Computed values

monoclinic HfO₂ [P2₁/c, monoclinic], silicon–tantalum complex (SiHf–TaHf), in its lowest form at each charge; hybrid DFT (HSE06) (remark: not checked against measurements); relaxation volume for q = -1, EF at the VBM: 4.4 Å³; relaxation volume in charge state -1 with the Fermi level at the conduction band minimum: 4.3 Å³; biaxial strain coefficient of the formation energy ((001) plane, tensile strain positive) in charge state -1, Fermi energy at the valence-band maximum: 16 meV/%; dE_f/dε (uniaxial stress ∥ [100], tensile ε > 0, q = -1, EF = E_VBM): -107 meV/%